{"compound": "Na5LiCl6", "space_group": "C2/m", "method": "r2SCAN", "hole effective mass along a direction 13° from [101] [m_0]": 2.7, "hole effective mass along a direction 13° from [10−1] [m_0]": 3.0, "mh* (∥ b) [m_0]": 3.3}
{"compound": "K2Na2US4", "space_group": "C2/m", "method": "r2SCAN+rVV10", "mh* (∥ b) [m_0]": 39}
{"compound": "Cs3Ac3PuS8", "space_group": "R-3m", "method": "r2SCAN+rVV10", "hole effective mass in the ab plane [m_0]": 1.1, "hole effective mass along [001] [m_0]": 7.8}
{"compound": "C16H13IN2S", "space_group": "P-1", "method": "r2SCAN+rVV10", "a-axis hole mass mh,a [m_0]": 5.8}
{"compound": "K2NaScBr6", "space_group": "P21/c", "method": "r2SCAN+rVV10", "m* of holes at 9° from the c-axis [m_0]": 8.3, "mh* (∥ b) [m_0]": 15, "hole effective mass mh* at 9° from the (100) normal [m_0]": 15}
{"compound": "Ba4Hf3S10", "space_group": "I4/mmm", "method": "r2SCAN+rVV10", "hole effective mass in the ab plane [m_0]": 1.5, "hole effective mass along [001] [m_0]": 2.2}
{"compound": "LiVP2Se6", "space_group": "C2", "method": "r2SCAN+rVV10", "mh* (∥ b) [m_0]": 1.2, "m* of holes at 4° from the c-axis [m_0]": 1.7, "hole effective mass mh* at 4° from the (100) normal [m_0]": 2.0}
{"compound": "Y4MgSe7", "space_group": "Cm", "method": "r2SCAN+rVV10", "hole effective mass at 2° from the normal to the ab plane [m_0]": 0.29, "hole effective mass mh* at 2° from [100] [m_0]": 1.1, "mh* (∥ b) [m_0]": 2.0}
{"compound": "Ba2CoMnAl2F14", "space_group": "C2/c", "method": "r2SCAN+U", "hole effective mass along [001] [m_0]": 32, "mh* (∥ b) [m_0]": 49}
{"compound": "LiGaSiO4", "space_group": "Pna21", "method": "r2SCAN", "hole effective mass along [001] [m_0]": 13, "mh* (∥ b) [m_0]": 14, "a-axis hole mass mh,a [m_0]": 18}
{"compound": "C22H30O4S2Si2", "space_group": "P-1", "method": "r2SCAN+rVV10", "hole effective mass mh* at 13° from the (100) normal [m_0]": 30}
{"compound": "CsPtH2F8", "space_group": "P-1", "method": "r2SCAN", "hole effective mass mh* at 7° from [100] [m_0]": 3.6, "hole effective mass at 11° from the normal to the ac plane [m_0]": 12}
{"compound": "MnSnI4", "space_group": "C2/m", "method": "r2SCAN+U+rVV10", "hole effective mass at 13° from the normal to the ab plane [m_0]": 0.38, "mh* (∥ b) [m_0]": 1.0, "hole effective mass mh* at 13° from [100] [m_0]": 1.1}
{"compound": "Cs3AcF7", "space_group": "Cm", "method": "r2SCAN", "a-axis hole mass mh,a [m_0]": 1.3, "effective mass of holes along c* [m_0]": 17, "mh* (∥ b) [m_0]": 26}
{"compound": "Ti2Si2O7", "space_group": "C2/m", "method": "r2SCAN+U", "m* of holes at 3° from the c-axis [m_0]": 9.3, "mh* (∥ b) [m_0]": 31}
{"compound": "C5H11NNiO7S", "space_group": "P21", "method": "r2SCAN+rVV10", "hole effective mass mh* at 13° from [100] [m_0]": 5.9, "mh* (∥ b) [m_0]": 5.9, "hole effective mass at 13° from the normal to the ab plane [m_0]": 16}
{"compound": "CsLaW2O8 (cesium lanthanum double tungstate)", "space_group": "C2/c", "method": "r2SCAN", "m* of holes at 13° from the c-axis [m_0]": 2.0, "hole effective mass mh* at 13° from the (100) normal [m_0]": 3.8, "mh* (∥ b) [m_0]": 11}
{"compound": "In2Te3", "space_group": "Imm2", "method": "r2SCAN+rVV10", "a-axis hole mass mh,a [m_0]": 0.27, "hole effective mass along [001] [m_0]": 1.1, "mh* (∥ b) [m_0]": 8.1, "experiment": "In2Te3 (α, F-43m): hole mass = 1.23 m_e, hole mass = 1.23 m_e (334 K, Hall effect)"}
{"compound": "K2MnHf2Te6", "space_group": "C2/m", "method": "r2SCAN+rVV10", "mh* (∥ b) [m_0]": 0.44, "hole effective mass mh* at 2° from [100] [m_0]": 0.67, "hole effective mass at 2° from the normal to the ab plane [m_0]": 9.8}
{"compound": "BaBiNbO6", "space_group": "P-31c", "method": "r2SCAN", "hole effective mass in the ab plane [m_0]": 12, "hole effective mass along [001] [m_0]": 7.0}
{"compound": "Ca2WO5", "space_group": "P21/c", "method": "r2SCAN", "mh* (∥ b) [m_0]": 3.1, "hole effective mass mh* at 9° from the (100) normal [m_0]": 6.3, "m* of holes at 9° from the c-axis [m_0]": 15}
{"compound": "C16H21AlClN", "space_group": "P-1", "method": "r2SCAN+rVV10", "m* of holes at 17° from the c-axis [m_0]": 3.3, "hole effective mass mh* at 18° from the (100) normal [m_0]": 8.2, "hole effective mass at 14° from the normal to the ac plane [m_0]": 17}
{"compound": "BaBiTaO6", "space_group": "P-31c", "method": "r2SCAN", "hole effective mass in the ab plane [m_0]": 12, "hole effective mass along [001] [m_0]": 7.4}
{"compound": "LaAcO2Se", "space_group": "I4mm", "method": "r2SCAN", "hole effective mass in the ab plane [m_0]": 0.63, "hole effective mass along [001] [m_0]": 2.9}
{"compound": "K3La2AcSe6", "space_group": "C2/m", "method": "r2SCAN+rVV10", "a-axis hole mass mh,a [m_0]": 1.1, "mh* (∥ b) [m_0]": 1.1, "effective mass of holes along c* [m_0]": 2.9}
{"compound": "Al2CrO5", "space_group": "Cmcm", "method": "r2SCAN+U", "hole effective mass along [001] [m_0]": 1.5, "a-axis hole mass mh,a [m_0]": 5.5, "mh* (∥ b) [m_0]": 8.4}
{"compound": "MnNpBr6", "space_group": "R-3", "method": "r2SCAN+U+rVV10", "hole effective mass in the ab plane [m_0]": 3.2, "hole effective mass along [001] [m_0]": 3.0}
{"compound": "Na3Tb2YTe6", "space_group": "C2/m", "method": "r2SCAN+rVV10", "mh* (∥ b) [m_0]": 0.38, "a-axis hole mass mh,a [m_0]": 0.38, "effective mass of holes along c* [m_0]": 2.3}
{"compound": "FeWO4 (iron tungstate)", "space_group": "Pbcn", "method": "r2SCAN+U", "mh* (∥ b) [m_0]": 36, "a-axis hole mass mh,a [m_0]": 44}
{"compound": "HgCo(CO3)2", "space_group": "R-3", "method": "r2SCAN+U", "hole effective mass in the ab plane [m_0]": 1.7, "hole effective mass along [001] [m_0]": 3.7}
{"compound": "Pb4MgTiNb2O12", "space_group": "Pmm2", "method": "r2SCAN", "mh* (∥ b) [m_0]": 0.35, "hole effective mass along [001] [m_0]": 0.89, "a-axis hole mass mh,a [m_0]": 0.95}
{"compound": "Rb2KRhCl6", "space_group": "P-3m1", "method": "r2SCAN+rVV10", "hole effective mass in the ab plane [m_0]": 5.8, "hole effective mass along [001] [m_0]": 45}